First-principles data

tetragonal Fe3Al4 (I4/mmm) by DFT-r2SCAN → volume 13.0 Å³ per atom
trigonal Sn2PtS6 (P-3m1) by BEEF-vdW → calculated smallest direct gap 1.702 eV
monoclinic Mg4MnCd3S4Te4 (Cm), +4.5% uniaxial strain along [010], other dimensions held by DFT-r2SCAN → hole mass (harmonic mean over directions) 0.546 m_e, largest spin moment on one atom 4.448 μB, energy relative to the unstrained cell 11.83 meV/atom, uniaxial stress, positive in tension 2.906 GPa
PbFI, nanosheet, +2% uniaxial strain in its plane, at right angles to a shortest lattice vector by DFT (LDA) → ionization potential 6.67 eV
orthorhombic CoPt5 (Cmmm) by N12 → net moment 0.57 μB per atom
C4H6O2S2 (P-1), at 1.5 GPa by rVV10 → calculated smallest direct gap 2.250 eV
cubic UPtCu4 (F-43m) by DFT-PBEsol → bulk modulus 188 GPa
cubic WIrCu4 (F-43m) by DFT-PBEsol → lowest optical phonon at the zone centre (negative if imaginary) 95.32 cm⁻¹
rhombohedral Y4PdNi2Zn (R-3m) by DFT-r2SCAN → density 6.503 g/cm³, mean distance to the nearest neighbour 2.954 Å, lattice constant a 4.882 Å, lattice constant c 23.93 Å, mean distance from the Ni site to its 14 nearest neighbours 3.190 Å
C9H4IN3S2 (P21/c) by r²SCAN+D3(BJ) → energy of formation 0.09 eV per atom
KIF6 (R-3m) by DFT-PBEsol → calculated band gap 3.85 eV
tetragonal VHfTaO6 (P4_2nm) by SevenNet-l3i5 (machine-learned potential) → lowest optical phonon at the zone centre (negative if imaginary) -36.59 cm⁻¹